{"compound": "unmodified (1̄11) face of monoclinic-phase HfO₂", "system": "ligand transfer O* + Hacnac → O-H* + acnac* (acnac = 4-iminopent-2-en-2-olate), which hands acnac to a top Hf atom (originally bonded to 6 O), 1.31 nm² surface cell", "method": "transition-state theory on RPBE//r2SCAN+rVV10", "remark": "not checked against measurements; the barrier may be largely the molecule's release from another site", "log10 of the rate constant of crossing the barrier in s⁻¹ (from the adsorbed state, 150 °C)": 8.0, "log10 of the rate constant of crossing the barrier in s⁻¹ (from the adsorbed state, 250 °C)": 8.9, "log10 of the rate constant of crossing the barrier in s⁻¹ (from the adsorbed state, 350 °C)": 9.5}
{"compound": "bare Ru(0001)", "system": "O atom (bonded to C and Hf) of intact adsorbed Hf(OiPr)4, coverage 0.63 per nm²", "method": "PBEsol ΔSCF on r2SCAN+rVV10 geometries", "remark": "its lab check passed, but had no case like this", "core-level O 1s binding energy (from the Fermi level, calibrated to one measured line) [eV]": 531.00}
{"compound": "gas-phase dissociative ionization e⁻ + P(NEt2)2(OH) → P(NEt2)(OH)⁺ + NEt2 + 2 e⁻", "method": "ωB97M-V//ωB97X-D3(BJ)", "remark": "not checked against measurements", "thermochemical threshold energy at 0 K [eV]": 8.76}
{"compound": "amorphous indium-gallium oxide (1:1 In:Ga)", "system": "In atom (bonded to 5 O at 2.08 to 2.22 Å), non-defective cell, melt-quench realization 6", "method": "r2SCAN with semicore states", "remark": "such values missed their lab check, which had only other elements; a learned potential made the glass", "quadrupole coupling C_Q of ¹¹⁵In [MHz]": -131}
{"compound": "single Cr adatom, θ-TaN(0001) with full NH coverage in place of the next N", "method": "RPBE", "remark": "the same calculation in r2SCAN+rVV10 missed its lab check on barriers; the saddle is unconfirmed; an idealized termination", "hopping diffusion barrier in the easiest direction [eV]": 1.134}
{"compound": "(001)-oriented monoclinic ZrO₂ after surface hydroxylation (7.5 × 10¹⁴ OH/cm² in bridging sites)", "system": "C atom (in C6H18N3Zr; bonded to 3 H and N; one of 6 alike) of the adsorbed product of the step O-H* + Zr(NMe2)4 → O-Zr(NMe2)3* + HNMe2, coverage = 0.93/nm2", "method": "r2SCAN ΔSCF on r2SCAN+rVV10 geometries", "remark": "its lab check passed, but had no case like this; the product may have lower forms", "core-level C 1s binding energy (from the vacuum level of the adsorbate-free surface, calibrated to one measured line) [eV]": 290.43}
{"compound": "fluorinated anatase TiO₂(001) slab with 4.7 terminal F nm⁻², in which 3.1 O nm⁻² have been exchanged, each for 2 F", "system": "reaction O(surface) + 2 HF(g) → 2 F(surface) + H2O(g), 1.28 nm² surface cell", "method": "rev-vdW-DF2//r2SCAN+rVV10", "remark": "not checked against measurements; a rebuilt layer, which a real surface needn't reach", "mean reaction energy (from zero up to this coverage) [eV]": -1.24, "mean reaction energy (from 2.3 per nm² up to this coverage) [eV]": -1.24}
{"compound": "free-standing (001) slab of monoclinic (P21/c) Hf₀.₅Zr₀.₅O₂ with 6 cation layers", "system": "Hf and Zr alternating by plane, 2×1 in-plane cell, bare surfaces, substitutional La on Hf (2) and O vacancies (1) per 53 Å² cell, dopants in the subsurface cation layer at the face with the lower undoped vacuum level", "method": "r2SCAN+rVV10", "remark": "not checked against measurements; the doped film is only metastable; the k-mesh can miss a band edge", "ionisation energy (face with the higher vacuum level before doping) [eV]": 7.92, "ionisation energy (face with the lower vacuum level before doping) [eV]": 6.61, "electron affinity (face with the higher vacuum level before doping) [eV]": 3.95, "electron affinity (face with the lower vacuum level before doping) [eV]": 2.64, "calculated band gap (counting any surface states) [eV]": 3.97}
{"compound": "F/H-terminated GaN(101̄0) (one F per surface Ga, one H per surface N)", "system": "etch step *GaF + HF(g) → *GaF-F + H (on 1 N) (HF splitting its H-F bond), 0.99 nm² surface cell", "method": "r2SCAN+rVV10", "calculated gap of the thin slab with its surface states (before the step) [eV]": 2.89, "calculated gap of the thin slab with its surface states (with the products adsorbed) [eV]": 2.90}
{"compound": "bare Ag(111)", "system": "ordered monolayer of the thiol C11H22S (R-SH → RS* + ½ H2, R = undec-10-enyl), 5.56 molecules per nm², 2 per cell", "method": "rev-vdW-DF2", "remark": "not checked against measurements", "work function of the uncoated surface [eV]": 4.77}
{"compound": "gas-phase dissociation LaCl2(OEt)⁻ → LaCl(OEt) + Cl⁻", "method": "ωB97M-V//ωB97X-D3(BJ)", "remark": "not checked against measurements", "dissociation energy at 0 K [eV]": 2.73}
{"compound": "W(110) with no preadsorbed species", "system": "band of the symmetric Ru-C stretch of CH bonded to two C and Ru (mixed with the symmetric W-Ru stretch of Ru bonded to five C and four W; one mode per cell) at the reacting site after the step RuCp2 → Ru(C5H5)* + C5H5*, cell area 1.1 nm²", "method": "rev-vdW-DF2", "remark": "the product may have lower forms", "mean length of the stretching bonds [Å]": 2.321}
{"compound": "zinc-blende CdS", "space_group": "F-43m", "system": "interstitial Ni, in the growth that favours it most, with chemical potentials relative to the elements of 0 eV for Ni", "method": "r2SCAN with HSE06 band edges", "remark": "a lower state may be missing; not checked against measurements", "formation energy with Fermi level at valence band top (charge +2) [eV]": -0.76, "formation energy with Fermi level at valence band top (charge +1) [eV]": -0.01, "formation energy with Fermi level at valence band top (charge 0) [eV]": 1.85, "formation energy with Fermi level in mid gap [eV]": 1.05}
{"compound": "product complex of the gas-phase protolysis Hf(N(CH₃)₂)4 + N₂H₄ → Hf(N(CH₃)₂)3(NH₂NH) + HN(CH₃)₂", "system": "spin singlet", "method": "ωB97X-D3(BJ)", "Hf-N distance (bond that the reaction breaks) [Å]": 2.49, "Hf-N Mayer bond order (bond that the reaction breaks)": 0.27, "H-N distance (bond that the reaction breaks) [Å]": 3.02, "H-N Mayer bond order (bond that the reaction breaks)": 0.00, "Hf-N distance (bond that the reaction forms) [Å]": 2.12, "Hf-N Mayer bond order (bond that the reaction forms)": 1.23}
{"compound": "zircon-type HfSiO₄", "system": "substitutional titanium impurity at the hafnium site adjacent to a substitutional aluminum impurity at the silicon site, charge +1, spin 1, about C1 symmetry, nucleus: Ti with 8 O at 1.94 to 2.35 Å, part of the defect, 4.49 Å from the atom with the most spin", "method": "HSE06", "remark": "transition-metal guests' couplings missed their lab check; much of the isotropic part may be the PAW potential's error; the orbital term is left out, and may be large", "principal ⁴⁷Ti hyperfine value (smallest in size) [MHz]": 1.71, "principal ⁴⁷Ti hyperfine value (middle in size) [MHz]": 1.89, "principal ⁴⁷Ti hyperfine value (largest in size) [MHz]": 2.16, "core-polarization part of the isotropic ⁴⁷Ti hyperfine coupling [MHz]": -0.95}
{"compound": "α-cristobalite SiO2(101) with 4.9 single silanols per nm²", "system": "Si atom (in a molecule with no bond to the surface; bonded to 2 O and 2 C) of intact adsorbed SiMe2(OMe)2, coverage 0.61 per nm²", "method": "PBEsol ΔSCF on r2SCAN+rVV10 geometries", "remark": "not checked against measurements", "core-level Si 2p3/2 binding-energy shift (relative to Si bonded to 2 O and 2 C in gaseous SiMe2(OMe)2) [eV]": 0.53}
{"compound": "CO2 adsorbed on bare hexagonal La2O3(0001)", "system": "coverage 0.83 per nm², intact", "method": "RPBE-D3//r2SCAN+rVV10", "remark": "a bond of the surface opens", "adsorption energy (negative if bound) [eV]": -0.56}
{"compound": "MgZn₇Se₈", "space_group": "F4̄3m", "system": "substitutional nitrogen impurity at the selenium site, ordered-alloy host, Wyckoff position 16e, coordinated by 3 Zn and 1 Mg (mean bond length 2.47 Å)", "method": "r2SCAN", "distance from the N atom to its nearest neighbour, Zn (charge 0) [Å]": 2.04, "displacement of the N atom from the lattice site (charge 0) [Å]": 0.16}
{"compound": "vacancy on the C sublattice near the nitrided SiO₂/4H-SiC interface on the polar faces", "system": "5.8 Å into the 4H-SiC from interface 2, the C face, (000-1), of 4H-SiC against nitrided SiO2, at a site bonded to 4 Si", "method": "r2SCAN", "remark": "one site in one model; the same calculation in HSE06 missed its lab check", "transition level above valence band of 4H-SiC (+2/+1) [eV]": 1.13, "transition level above valence band of 4H-SiC (+1/0) [eV]": 1.38, "transition level above valence band of 4H-SiC (0/-2) [eV]": 2.34}
{"compound": "HfZrO4", "space_group": "Pc", "system": "Fe on Hf's site, polar orthorhombic phase, Hf and Zr in alternate (001) planes, charge +1, spin 5/2, about C1 symmetry, nucleus: Zr with 7 O at 2.03 to 2.25 Å, 3.31 Å from the atom with the most spin", "method": "HSE06", "remark": "hardly checked against measurements for such a metal; a lower, rearranged state exists; the isotropic part is numerically unsure by about 3 MHz; the isotropic part lacks core polarization", "isotropic ⁹¹Zr hyperfine coupling a [MHz]": -2.08}
{"compound": "oxygen vacancy near the GeO₂/Ge(001) interface", "system": "1.9 Å into the amorphous GeO2 from interface 1, total charge 0, reaction: Ge-Ge + HF → Ge-F + H-Ge", "method": "RPBE", "remark": "one path at one site in one model; an end point may not be fully relaxed; not checked against measurements", "forward barrier [eV]": 1.57}
{"compound": "the aqueous oxidation of the Si-Si bond of SiH2(OH)-SiH3 (a cluster model of silicon) by peracetic acid with HF", "system": "3 further explicit waters, etchant at 1 mol/L, its parts already together, multistep oxidation", "method": "LC-ωPBE-D3(BJ)/SMD//B3LYP-D4", "remark": "this method missed its lab check", "Gibbs energy barrier at 25 °C (largest rise from the reactants or any minimum reached first) [kJ/mol]": 98.9, "log10 of the Eyring rate per bond in s⁻¹ (25 °C, 1 mol/L of preassociated etchant)": -4.5}
{"compound": "H diffusion along the coincidence-site-lattice interface between Cu(111) and Ru(0001)", "system": "13:12 surface unit cells, twist angle 16.1°, in-plane strain in Ru of -2.7% and -2.7%", "method": "PBEsol", "remark": "the same calculation in r2SCAN missed its lab check; an idealized interface", "migration barrier of the interstitial H (along [-101]) [eV]": 0.39, "migration barrier of the interstitial H (along [1-21]) [eV]": 0.39}
{"compound": "Si(100)-(2×1), with one H on each dimer atom", "system": "reaction Si-H* + Zr(NEtMe)4 → Si-Zr(NEtMe)3* + HNEtMe (ligand exchange on a hydrogen-ended surface), 1.18 nm² cell", "method": "HSE06-D3(BJ)//r2SCAN+rVV10", "remark": "not checked against measurements; the saddle covers only part of the step", "overall barrier (largest rise from any state to a later one, desorption included) [eV]": 0.48}
{"compound": "monoclinic (P21/c) ZrO₂ with La on 3.12% of cation sites and H on 1.56% of anion sites", "system": "zero stress, one Zr₃₁LaO₆₃H special quasirandom structure (SQS)", "method": "HSE06 on r2SCAN+rVV10 geometries", "remark": "not checked against measurements", "energy relative to the polar Pca21 phase [meV per formula unit]": -48.3}
{"compound": "reaction Mo(CH2CHCH2)Cp(CO)2* → MoCp(CO)2* + CH2CHCH2* on Mo(321) precovered with 1.8 (Cp) per nm²", "system": "surface cell area 1.67 nm²", "method": "harmonic transition-state theory on rev-vdW-DF2", "remark": "this method missed its lab check on clean surfaces' barriers; an adsorbate's ring lies on the surface, and has nearly left its metal; it may split as it lands; the barrier may be far too high, as the path may not begin at the reactant's lowest pose; DFT didn't follow the whole path; may be too fast, as any rise to the separated fragments isn't counted", "log10 of the forward rate constant in s⁻¹ (200 °C)": 4.7, "log10 of the forward rate constant in s⁻¹ (300 °C)": 6.4, "log10 of the forward rate constant in s⁻¹ (400 °C)": 7.6}
{"compound": "amorphous gallium-zinc oxide (2:1 Ga:Zn)", "system": "Ga atom (bonded to 4 O; 3.28 Å from the defect) at an O vacancy holding one H (charge +1; as H on metal; the missing O was bonded to 2 Ga and 2 Zn; nearest metals Ga at 1.7 Å, Ga at 2.2 Å, Zn at 2.5 Å, Zn at 2.5 Å and Zn at 2.9 Å)", "method": "LAK on r2SCAN geometries", "remark": "such values missed their lab check; a learned potential made the glass; the sign means little, as η is near 1", "quadrupole coupling C_Q of ⁷¹Ga [MHz]": -11.5}
{"compound": "V_N–F complex near the Si₃N₄/polar GaN interface", "system": "Ga-face (0001) GaN/a-Si₃N₄ interface 1, 1.5 Å into the Si₃N₄", "method": "HSE06", "remark": "one site in one model; the defect moves or rebonds away from this site; not checked against measurements", "binding energy (positive if bound) relative to interstitial F 4.7 Å into the amorphous Si3N4 (Fermi level at the VBM of GaN) [eV]": 5.16, "binding energy (positive if bound) relative to interstitial F 4.7 Å into the amorphous Si3N4 (Fermi level at mid-gap of GaN) [eV]": 2.08, "binding energy (positive if bound) relative to interstitial F 4.7 Å into the amorphous Si3N4 (Fermi level at the CBM of GaN) [eV]": 0.27}
{"compound": "wurtzite ZnO", "space_group": "P63mc", "system": "Bi on Zn's site, charge +2, spin 1/2, about C3v symmetry", "method": "r2SCAN on HSE06 geometries", "net spin on all the Bi atoms [electrons]": 0.13, "net spin on all the O atoms [electrons]": 0.79, "net spin on all the Zn atoms [electrons]": 0.07}
{"compound": "CoSi₂", "space_group": "Fm3̄m", "system": "random distribution of Zn on the Co sublattice, defect-to-lattice-site ratio 5.8:100, corresponding to 17% of the cobalt positions", "method": "r2SCAN on PBEsol geometries", "rough share of the projected density of states at the Fermi level (on Co) [%]": 67, "rough share of the projected density of states at the Fermi level (on Si) [%]": 28, "rough share of the projected density of states at the Fermi level (on Zn) [%]": 5}
{"compound": "IrSi", "space_group": "Pnma", "system": "Ag impurity, chemical potentials bounded by the elemental phases or spontaneous vacancy formation, competing compounds not considered", "method": "optB86b-vdW on r2SCAN geometries", "remark": "the same calculation in r2SCAN missed its lab check; this route is in doubt", "equilibrium activation energy of diffusion by Ir vacancies, from its most stable site (Ir-rich) [eV]": 4.54, "equilibrium activation energy of diffusion by Ir vacancies, from its most stable site (Si-rich) [eV]": 3.25}
{"compound": "CH₂CH adsorbate on Al/Cu-terminated η2-CuAl(001) slab (axes b < c < a)", "method": "rev-vdW-DF2", "shortest bond from adsorbate C to surface Al [Å]": 2.02, "C-H bond length within the adsorbate [Å]": 1.11, "C-C bond length within the adsorbate [Å]": 1.54}